Computed values

MgZr2As2 (space group P4/mbm), (100) surface, 14.6 Å film by HSE06 (remark: doubtful: it includes the strain energy of another functional's geometry) -> surface energy per unit area 1.6 J/m²